## interstitial hydrogen in amorphous tin zinc oxide (Sn:Zn = 1:2), 154-atom supercell, sample 2
DD-PBE0 results
remark: a learned potential made the glass; not checked against measurements; corrected for the glass's own relaxation
Ec − E(+1/-1) between the ground-state sites of the two charge states (q = -1: hydride only): -0.35 eV
(+1/-1) charge transition level below the conduction band minimum, between the most stable site of each charge state: 0.04 eV

## CoCp(CO)2 adsorbed on bare monoclinic HfO2(001), coverage 0.95 per nm², intact
r2SCAN+rVV10 results
remark: the surface is metastable, as it has a lower form; a bond of the surface opens
slab deformation energy: 4.41 eV
molecular deformation energy on adsorption: 4.04 eV
adsorbate-slab interaction energy, excluding deformation energies: -11.02 eV
dispersion component of the adsorption energy from the nonlocal correlation functional: -0.82 eV

## gaseous BH(NH2), name: amidohydridoboron
binary-encounter-Bethe (BEB) theory on Hartree-Fock orbitals with an ωB97M-V threshold results
remark: this method missed its lab check
maximum total EI cross section: 5.01 Å²

## pristine W(110), band of the W-C stretch of CH bonded to two C and W (mixed with the skeletal bend at CH bonded to two C and three W; bend of CH bonded to two C and W; the higher in wavenumber of 2 such; one mode per cell) at the reacting site after the step RuCp2 → Ru(C5H5)* + C5H5*, computational cell 1.1 nm² in area
rev-vdW-DF2 results
remark: the product may have lower forms
average length of the stretching bonds: 2.161 Å